DFT results

Calculations on the neutral indium vacancy in InZr4MgC2 in P-6m2 (32-atom supercell, referenced to the pure elements) with r²SCAN+SOC (remark: doubtful: it includes the strain energy of another functional's geometry) yield a formation energy of 2.71 eV.

With vdW-DF-cx, we obtain for the neutral palladium vacancy (site 4 of 4) in Pd9ZrLa2 in P4/mmm (24-atom supercell, referenced to the pure elements) (remark: doubtful: it includes the strain energy of another functional's geometry) a formation energy of 2.15 eV.

Calculations on the neutral magnesium vacancy (8-fold site) in Cu4ZrMg3 in R-3m (32-atom supercell, referenced to the pure elements) with SevenNet-0 (machine-learned potential) yield a formation energy of 1.65 eV.

Calculations on the neutral tin vacancy (next to 2 Si and 2 Sn) in Sn4GeSi3 in Amm2 (32-atom supercell, referenced to the pure elements) with PBEsol yield a formation energy of 2.42 eV.

Calculations on the neutral selenium vacancy (site 3 of 3) in Cd7S4Se3 in R3m (42-atom supercell, referenced to the pure elements) with GAM (remark: doubtful: it includes the strain energy of another functional's geometry) yield a formation energy of 1.16 eV.

Calculations on a neutral cobalt antisite on the zirconium site (site 1 of 2) in Co4Zr3Hf in Pmmm (32-atom supercell, referenced to the pure elements) with r2SCAN yield a formation energy of -4.71 eV.

Calculations on a neutral nickel antisite on the calcium site in In2Ni4LaCa in Pmm2 (32-atom supercell, referenced to the pure elements) with MACE-MPA-0 (machine-learned potential) yield a formation energy of 1.99 eV.

Calculations on the neutral platinum vacancy (site 2 of 4) in ZnPt9Sc2 in P4/mmm (24-atom supercell, referenced to the pure elements) with PBEsol yield a formation energy of 1.96 eV.

Calculations on a neutral tellurium antisite on the selenium site in Ge6S3SeTe2 in Pm (48-atom supercell, referenced to the pure elements) with LDA (remark: doubtful: it includes the strain energy of another functional's geometry) yield a formation energy of 0.41 eV.

Calculations on a neutral hydrogen interstitial in InAuPd2 in P4/mmm (32-atom supercell, referenced to the pure elements) with r²SCAN-L (remark: doubtful: it includes the strain energy of another functional's geometry) yield a formation energy of 0.40 eV.

Calculations on the neutral indium vacancy in Sn2In2AuSb in R-3m (24-atom supercell, referenced to the pure elements) with PBEsol (remark: doubtful) yield a formation energy of 0.58 eV.

With PET-OMat-S (machine-learned potential), we obtain for a neutral arsenic antisite on the cadmium site in CdBeGe2As4 in I-4 (32-atom supercell, referenced to the pure elements) a formation energy of 1.44 eV.

Calculations on a neutral Pd vacancy in Pt2PdAl in P4/mbm (32-atom cell, from the pure elements) with r2SCAN yield a formation energy of 1.39 eV.

Calculations on the neutral manganese vacancy (site 1 of 2) in FeMn3Nb4 in Pmmm (32-atom supercell, referenced to the pure elements) with r2SCAN yield a formation energy of 1.45 eV.

Calculations on the neutral chromium vacancy (14-fold site) in Cr3Ta13 in Amm2 (in the tantalum-rich limit, using a cell of 32 atoms) with r2SCAN yield a formation energy of 3.11 eV.

With HSE06, we obtain for the neutral aluminum vacancy (next to 12 Al) in Al7Ni in Fm-3m (in the aluminum-rich limit, using a cell of 64 atoms) (remark: doubtful: it includes the strain energy of another functional's geometry) a formation energy of 0.47 eV.

Calculations on a neutral Hf vacancy in HfNbNiSi2 in C2/m (30-atom cell, from the pure elements) with PBEsol yield a formation energy of 3.68 eV.

With MACE-MPA-0 (machine-learned potential), we obtain for neutral interstitial potassium in Ta2BaKO6 in Fm-3m (30-atom supercell, referenced to the pure elements) a formation energy of 6.09 eV.

With HSE06, we obtain for a neutral ruthenium antisite on the lanthanum site (17-fold site) in Zn9Ru2La3 in C2/m (28-atom supercell, referenced to the pure elements) (remark: doubtful: it includes the strain energy of another functional's geometry) a formation energy of 2.79 eV.

With optB88-vdW, we obtain for a neutral Si vacancy (site 3 of 3) in SnGe12Si3 in Pm (32-atom cell, from the pure elements) a formation energy of 0.88 eV.

With HSE06, we obtain for the neutral strontium vacancy in AgPtSr4 in P4/mmm (24-atom supercell, referenced to the pure elements) (remark: doubtful: it includes the strain energy of another functional's geometry) a formation energy of 0.56 eV.

Calculations on a neutral platinum antisite on the zinc site (5-fold site) in GaZn3Pt4Sr2 in P-4m2 (30-atom supercell, referenced to the pure elements) with r²SCAN+SOC (remark: doubtful: it includes the strain energy of another functional's geometry) yield a formation energy of 0.63 eV.

Calculations on the neutral magnesium vacancy (site 2 of 2) in TaHf2Mg3N6 in C2/m (36-atom supercell, referenced to the pure elements) with HSE06 (remark: doubtful: it includes the strain energy of another functional's geometry) yield a formation energy of 1.78 eV.

With r2SCAN, we obtain for a neutral hydrogen interstitial in Cd4CsP3 in P4/mmm (32-atom supercell, referenced to the pure elements) a formation energy of 0.80 eV.